DFT results

crystal  space group  system  theory  remark  result
fluorite-type CoSi2  Fm-3m, cubic  Co-site Sb (SbCo)  DFT-PBEsol  not checked against measurements  isotropic principal value of the elastic dipole (positive if it expands the crystal) 25.1 eV
GaAs (gallium arsenide)  -  Ga-site Ti (TiGa), in its lowest form at each charge  DFT-r2SCAN  -  isotropic principal value of the elastic dipole (positive if it expands the crystal) (charge +1, Fermi level at the valence band top) 2.7 eV
3C-SiC  -  B at an interstitial site (B_i), in the lowest form on its migration path  DFT-PBEsol  not checked against measurements  isotropic principal value of the elastic dipole (positive if it expands the crystal) (charge +3, Fermi level at the valence band top) 2.8 eV
C  Fd-3m, cubic  substitutional Ir (IrC), in its lowest form at each charge  DFT-HSE06  -  isotropic principal value of the elastic dipole (positive if it expands the crystal) (charge +1, Fermi level at the valence band top) 38.5 eV
Al  -  substitutional Ni (NiAl)  RPBE  the same calculation in PBEsol missed its lab check  isotropic principal value of the elastic dipole (positive if it expands the crystal) -5.0 eV
zinc-blende GaP  F-43m  Cu on Ga's site, in its lowest form at each charge  DD-r2SCAN  not checked against measurements  isotropic principal value of the elastic dipole (positive if it expands the crystal) (charge -2, Fermi level at the valence band top) -2.8 eV
face-centered cubic Co  -  substitutional Cu (CuCo)  DFT-PBEsol  the same calculation in RPBE missed its lab check  isotropic principal value of the elastic dipole (positive if it expands the crystal) 1.1 eV
zinc-blende InP  F-43m  vacancy of In, in its lowest form at each charge  DD-r2SCAN  -  isotropic principal value of the elastic dipole (positive if it expands the crystal) (charge -3, Fermi level at the valence band top) -8.5 eV
β-NiAl  -  Al-site Au (AuAl)  DFT-r2SCAN  not checked against measurements  isotropic principal value of the elastic dipole (positive if it expands the crystal) 5.2 eV
Si  -  substitutional Mg (MgSi), in its lowest form at each charge  DFT-r2SCAN  the spin is unsure  isotropic principal value of the elastic dipole (positive if it expands the crystal) (charge +1, Fermi level at the valence band top) 7.4 eV
Ag  Fm-3m  interstitial F, in the lowest form on its migration path  RPBE  a doubtful electronic state; the same calculation in PBEsol missed its lab check  isotropic principal value of the elastic dipole (positive if it expands the crystal) 9.9 eV
W  -  substitutional Ag (AgW)  DFT-PBEsol  this method missed its lab check  isotropic principal value of the elastic dipole (positive if it expands the crystal) 1.8 eV
rock-salt TiN  Fm-3m  interstitial He, in the lowest form on its migration path  RPBE  not checked against measurements  isotropic principal value of the elastic dipole (positive if it expands the crystal) 10.9 eV
CsCl-type RuAl  -  Al-site Ga (GaAl)  RPBE  not checked against measurements  isotropic principal value of the elastic dipole (positive if it expands the crystal) 0.8 eV
CaF2-type NiSi2  -  Ni-site Mg (MgNi)  RPBE  not checked against measurements  isotropic principal value of the elastic dipole (positive if it expands the crystal) 15.9 eV
MgO (magnesium oxide)  -  Mg-site Tc (TcMg), in its lowest form at each charge  DD-r2SCAN  the supercell may bias an open shell's anisotropy; not checked against measurements  isotropic principal value of the elastic dipole (positive if it expands the crystal) (charge +2, Fermi level at the valence band top) 5.8 eV